{"compound": "tetragonal Mo2B", "space_group": "I4/mcm, #140", "method": "r²SCAN", "magnetic moment [μB per atom]": 0.00}
{"compound": "YInO2", "space_group": "P6_3/mmc, #194", "method": "GGA-PBE", "E_f [eV/atom]": -2.31}
{"compound": "LiAlTcO4", "space_group": "Imm2, #44", "method": "r²SCAN", "E_f [eV/atom]": -2.33}
{"compound": "Cs3OCl", "space_group": "R-3, #148", "method": "HSE", "calculated E_g (direct) [eV]": 2.45}
{"compound": "DyAlO3", "space_group": "Pnma", "method": "GGA-PBE", "ρ [g/cc]": 7.56, "signed distance to the hull of all other phases (positive above) [meV/atom]": 13, "experimental value": "density 7.702 g/cm³ (perovskite, from unit-cell volume)"}
{"compound": "orthorhombic NaBF4", "method": "r²SCAN", "shear modulus G [GPa]": 13, "Young's modulus E [GPa]": 32}
{"compound": "CaSc2HfO6", "space_group": "R3, #146", "method": "r²SCAN", "E_f [eV/atom]": -3.71}
{"compound": "CdNi2F7", "space_group": "C2/c, #15", "method": "r2SCAN+U", "volume per atom [Å³ per atom]": 13.4}